According to PBEsol ΔSCF on r²SCAN+rVV10 geometries, a surface Ta atom (bonded to 5 N, and to N of the adsorbate; 0.4 Å below the adsorbate-free surface's top heavy atom; one of 2 alike) beside intact adsorbed HfCp(NMe2)3 on structurally distorted (100)-oriented cubic TaN with a bare surface (surface coverage 0.65 nm⁻²) (remark: its lab check passed, but had no case like this; the thin slab distorts; the surface is metastable, as it has a lower form; the slab is probably too thin, so it may be 0.4 eV off; a bond of the surface opens) has a Ta 4f7/2 core-level shift with respect to the substrate line of -0.24 eV.
At the RPBE ΔSCF on r²SCAN+rVV10 geometries level, a Ta atom (bonded to 5 N) of intact adsorbed Ta(NMe2)5 on (2×2)-O/Ru(0001) (0.25 ML, hcp hollow) (surface coverage 0.99 nm⁻²) (remark: not checked against measurements; less sure for a transition metal in a compound) shows a core-level Ta 4f7/2 binding-energy shift (relative to Ta bonded to 5 N in gaseous Ta(NMe2)5, after adding the adsorbate-free surface's work function) of 0.26 eV.